Calculated properties

HSE06 predicts that a Si dangling bond (backed by three Si, a centre of the Pb family) near the interface of model 2 of the SiO2/Si(110) interface (located in Si, interface 1 at a distance of 1.2 Å) (remark: one site in one model; this method failed its lab check) has a vertical level above valence band of Si (charge +1 to 0) of 0.33 eV, a relaxation energy after the vertical transition (charge +1 to 0) of 0.24 eV, a vertical level above valence band of Si (charge 0 to +1) of -0.11 eV, a relaxation energy after the vertical transition (charge 0 to +1) of 0.20 eV and a mass-weighted displacement ΔQ between the charge states (+1/0) of 2.1 amu^½ Å. HSE06 predicts that a near-interface Si dangling bond with three Si neighbours in Al:HfO2/SiO2/Si(001) (0.7 Å above the lower Si(001)/SiO2 interface, in the Si, interface 4) (remark: one site in one model; this method failed its lab check) has a vertical level above valence band of Si (charge 0 to -1) of 1.22 eV, a relaxation energy after the vertical transition (charge 0 to -1) of 0.25 eV, a vertical level above valence band of Si (charge -1 to 0) of 0.61 eV, a relaxation energy after the vertical transition (charge -1 to 0) of 0.36 eV and a mass-weighted displacement ΔQ between the charge states (0/-1) of 2.7 amu^½ Å.